Simulation summary

| compound | symmetry | system | theory | remark | result |
|---|---|---|---|---|---|
| Ba₂GeP₂ | P2₁/c | In_{Ge}, 1 in 8 | HSE | - | lattice constant a 8.649 Å; b-axis lattice constant 9.571 Å; length of lattice vector c 7.558 Å; ⟨d⟩ from the doped site to its 3 NNs 2.509 Å; ΔV/V (per-atom volumes) 1.031 % |
| CdZn2O3 | I-4m2 | (100) surface, 6.6 Å film | PET-OMat-S+D3(BJ) (machine-learned potential) | - | surface formation energy 1.1 J m⁻² |
| PtAg2Cu3 | R3m | - | EAM (force field) | - | bulk modulus B 134 GPa |
| Cd₃SnSe₄ | I4̄2m | - | r2SCAN-L | - | computed largest energy gap near the Fermi level 1.186 eV; computed HOMO-LUMO energy gap ΔE_HL 1.186 eV |
| Ba₂PtNi(112̄0) surface | R3m | 4.3 Å film | HSE | doubtful: it includes the strain energy of another functional's geometry | surface formation energy 0.5 J m⁻² |
| ordered WSSe₀.₅Te₀.₅ | Cm | nanosheet, 1 layer | LDA | doubtful: it includes the strain energy of another functional's geometry | formation energy per atom -0.6 eV/atom |
| Ti4C2PSe | P-6m2 | (11-20) surface, 8.0 Å film | HSE | - | D(E) averaged from about 0.2 eV below to about 0.2 eV above E_F 0.322 states/eV per atom |
| Cs₂V₅O₁₃ | I4mm | neutral Vac_{O} (site 4 of 4), 40-atom cell, from the pure elements | GGA-PBEsol | - | formation energy E_f 5.3 eV |